MnSe [I-4m2] (-3.6% biaxial strain in the (110) plane, other dimensions held) was studied in SevenNet-0 (machine-learned potential) (remark: doubtful), where its Γ-point frequency of the computational cell's topmost phonon branch equals 230.6 cm⁻¹, its strain energy per atom equals 24.95 meV atom⁻¹ and its half-trace of the in-plane stress tensor (compression negative) equals -4.328 GPa. Pb<sub>3</sub>S<sub>2</sub>Te [Cmcm] was studied in PET-OMat-S (machine-learned potential), where its Γ-point frequency of the computational cell's topmost phonon branch equals 181.2 cm⁻¹ and its energy relative to the ordered I4/mmm structure equals -1.966 meV atom⁻¹.